First-principles data

When Cs₂LiSbBr₆ (Fm3̄m) is calculated with DFT-HSE06, the computed band gap is 3.05 eV. When HfTiTaN₃ (I4mm) is calculated with r2SCAN+SOC, the computed band gap is 0.00 eV.